compound; symmetry; functional; result; measured
Nd4Cu3Sb4As4; P-42m; DFT (PBEsol); "fully quasi-harmonic average linear thermal expansivity at 300 K using the PBEsol functional 13.8 10⁻⁶/K; PBEsol share of the thermal expansion from γ > 0 modes offset by γ < 0 modes at 300 K 0.0 %"; -
CuErSi; P63/mmc; DFT (PBEsol); fully quasi-harmonic average linear thermal expansivity at 300 K using the PBEsol functional 8.8 10⁻⁶/K; -
DyTl; Pm-3m; DFT (PBEsol); "fully quasi-harmonic average linear thermal expansivity at 300 K using the PBEsol functional 19.0 10⁻⁶/K; adiabatic compression heating coefficient at 300 K calculated with PBEsol 9.3 K/GPa"; -
InTcHo2; Fm-3m; DFT (PBEsol); "fully quasi-harmonic average linear thermal expansivity at 300 K using the PBEsol functional 10.0 10⁻⁶/K; proportion of the expansion from γ > 0 modes offset by γ < 0 modes at 300 K in PBEsol 0.0 %"; -
InPd2Yb2; P4/mbm; DFT (PBEsol); "fully quasi-harmonic average linear thermal expansivity at 300 K using the PBEsol functional 16.1 10⁻⁶/K; proportion of the expansion from γ > 0 modes offset by γ < 0 modes at 300 K in PBEsol 2 %"; -
Bi5TiCe3; P63/mcm; DFT (PBEsol); "fully quasi-harmonic average linear thermal expansivity at 300 K using the PBEsol functional 15.8 10⁻⁶/K; proportion of the expansion from γ > 0 modes offset by γ < 0 modes at 300 K in PBEsol 0.0 %; mismatch of mean αL(300 K) with 21 × 10⁻⁶ K⁻¹ (DFT-PBEsol) 6.5 10⁻⁶/K"; -
Sn2ThLu3C2; P3m1; DFT (PBEsol); "fully quasi-harmonic average linear thermal expansivity at 300 K using the PBEsol functional 10.3 10⁻⁶/K; proportion of the expansion from γ > 0 modes offset by γ < 0 modes at 300 K in PBEsol 0.0 %"; -
Sr3CaSn16; Imm2; DFT (PBEsol); "fully quasi-harmonic average linear thermal expansivity at 300 K using the PBEsol functional 24.6 10⁻⁶/K; proportion of the expansion from γ > 0 modes offset by γ < 0 modes at 300 K in PBEsol 0.0 %; adiabatic compression heating coefficient at 300 K calculated with PBEsol 12.6 K/GPa"; -
Th2MoC2; I4/mmm; PBEsol, fully quasi-harmonic; fully quasi-harmonic average linear thermal expansivity at 300 K using the PBEsol functional 4.1 10⁻⁶/K; -
marcasite-type ruthenium diphosphide; Pnnm; PBEsol, fully quasi-harmonic; fully quasi-harmonic average linear thermal expansivity at 300 K using the PBEsol functional 4.9 10⁻⁶/K; -
GaZrScN; P63mc; PBEsol, fully quasi-harmonic; fully quasi-harmonic average linear thermal expansivity at 300 K using the PBEsol functional 7.9 10⁻⁶/K; -
WDyN2; C2/m; PBEsol, fully quasi-harmonic; fully quasi-harmonic average linear thermal expansivity at 300 K using the PBEsol functional 6.0 10⁻⁶/K; -
Al2YSi2; P-3m1; DFT (PBEsol); "fully quasi-harmonic average linear thermal expansivity at 300 K using the PBEsol functional 10.5 10⁻⁶/K; proportion of the expansion from γ > 0 modes offset by γ < 0 modes at 300 K in PBEsol 0.0 %; PBEsol magnitude of the mean linear thermal expansivity at T = 300 K 10.1 10⁻⁶/K"; -
SnNb2Sb3; Fmm2; DFT (PBEsol); "fully quasi-harmonic average linear thermal expansivity at 300 K using the PBEsol functional 10.0 10⁻⁶/K; proportion of the expansion from γ > 0 modes offset by γ < 0 modes at 300 K in PBEsol 0.0 %"; -
InRuTb2; Fm-3m; DFT (PBEsol); "fully quasi-harmonic average linear thermal expansivity at 300 K using the PBEsol functional 12.1 10⁻⁶/K; PBEsol share of the thermal expansion from γ > 0 modes offset by γ < 0 modes at 300 K 2 %"; -
Y3Rh2B14; P2/m; DFT (PBEsol); "fully quasi-harmonic average linear thermal expansivity at 300 K using the PBEsol functional 7.0 10⁻⁶/K; proportion of the expansion from γ > 0 modes offset by γ < 0 modes at 300 K in PBEsol 0.0 %"; -
AlRu2Sc; Fm-3m; DFT (PBEsol); "fully quasi-harmonic average linear thermal expansivity at 300 K using the PBEsol functional 9.7 10⁻⁶/K; proportion of the expansion from γ > 0 modes offset by γ < 0 modes at 300 K in PBEsol 0.0 %; mean linear CTE mismatch vs 8 × 10⁻⁶/K (300–1000 K, PBEsol) 2.1 10⁻⁶/K"; -
ScB2C2; Pbcn; DFT (PBEsol); "fully quasi-harmonic average linear thermal expansivity at 300 K using the PBEsol functional 4.7 10⁻⁶/K; proportion of the expansion from γ > 0 modes offset by γ < 0 modes at 300 K in PBEsol 0.0 %"; -
NbTaBaO6; Pmc21; DFT (PBEsol); "fully quasi-harmonic average linear thermal expansivity at 300 K using the PBEsol functional 7.9 10⁻⁶/K; proportion of the expansion from γ > 0 modes offset by γ < 0 modes at 300 K in PBEsol 0.0 %; PBEsol thermal pressure slope ΔPth/ΔT in the range 300–1000 K 2.94 MPa/K"; -
Lu3Pd3SbAs2; P-62m; DFT (PBEsol); "fully quasi-harmonic average linear thermal expansivity at 300 K using the PBEsol functional 14.1 10⁻⁶/K; proportion of the expansion from γ > 0 modes offset by γ < 0 modes at 300 K in PBEsol 0.0 %"; -
Al4Si7P5; P-4m2; DFT (PBEsol); "fully quasi-harmonic average linear thermal expansivity at 300 K using the PBEsol functional 2.9 10⁻⁶/K; proportion of the expansion from γ > 0 modes offset by γ < 0 modes at 300 K in PBEsol 43 %"; -
In5PdPr; P4/mmm; DFT (PBEsol); "fully quasi-harmonic average linear thermal expansivity at 300 K using the PBEsol functional 16.7 10⁻⁶/K; proportion of the expansion from γ > 0 modes offset by γ < 0 modes at 300 K in PBEsol 0.0 %"; -
CrB-type niobium monoboride; -; PBEsol, fully quasi-harmonic; fully quasi-harmonic average linear thermal expansivity at 300 K using the PBEsol functional 5.0 10⁻⁶/K; linear thermal expansion coefficient = 12.9 10⁻⁶/K (δ, CrB type)
WTiLi2O6; R3; PBEsol, fully quasi-harmonic; fully quasi-harmonic average linear thermal expansivity at 300 K using the PBEsol functional 14.6 10⁻⁶/K; -
Ru2NdSi2; I4/mmm; PBEsol, fully quasi-harmonic; fully quasi-harmonic average linear thermal expansivity at 300 K using the PBEsol functional 7.2 10⁻⁶/K; -
RuTcTiSb; P4/nmm; DFT (PBEsol); "fully quasi-harmonic average linear thermal expansivity at 300 K using the PBEsol functional 7.7 10⁻⁶/K; PBEsol share of the thermal expansion from γ > 0 modes offset by γ < 0 modes at 300 K 0.0 %"; -
CuF3; R-3c; DFT (PBEsol); "fully quasi-harmonic average linear thermal expansivity at 300 K using the PBEsol functional 24.3 10⁻⁶/K; PBEsol share of the thermal expansion from γ > 0 modes offset by γ < 0 modes at 300 K 2 %"; -
LuAu2Si2; I4/mmm; PBEsol, fully quasi-harmonic; fully quasi-harmonic average linear thermal expansivity at 300 K using the PBEsol functional 16.7 10⁻⁶/K; -
KBa2BiO; P4/mmm; PBEsol, fully quasi-harmonic; fully quasi-harmonic average linear thermal expansivity at 300 K using the PBEsol functional 33.6 10⁻⁶/K; -
SnTi2; P63/mmc; DFT (PBEsol); "fully quasi-harmonic average linear thermal expansivity at 300 K using the PBEsol functional 11.5 10⁻⁶/K; proportion of the expansion from γ > 0 modes offset by γ < 0 modes at 300 K in PBEsol 0.0 %"; -
Zn2Cu3Li; P-3m1; DFT (PBEsol); "fully quasi-harmonic average linear thermal expansivity at 300 K using the PBEsol functional 22.9 10⁻⁶/K; PBEsol share of the thermal expansion from γ > 0 modes offset by γ < 0 modes at 300 K 0.0 %"; -
Hf2Zr3Si5; Cmcm; DFT (PBEsol); "fully quasi-harmonic average linear thermal expansivity at 300 K using the PBEsol functional 7.6 10⁻⁶/K; proportion of the expansion from γ > 0 modes offset by γ < 0 modes at 300 K in PBEsol 0.0 %"; -